First-principles data

We ran DFT-PBEsol on bulk diffusion of Pd in Ru (remark: the same calculation in r2SCAN missed its lab check) and found that its energy of Pd in the substitutional position above its ground-state configuration there is 0.00 eV and its energy of the Pd–vacancy complex on Ru sites above the most stable Pd configuration there is 2.83 eV.